{"formula": "GaZn2Y3", "sg": "P-3m1", "case": "+0.8% equibiaxial strain in (0001)", "xc": "r²SCAN+SOC", "mean density of states in a window of roughly ±0.2 eV centred on EF [states/eV per atom]": 0.732, "ΔE vs. the undeformed cell [meV per atom]": 1.429, "avg. in-plane stress (+ = tension) [GPa]": 1.246}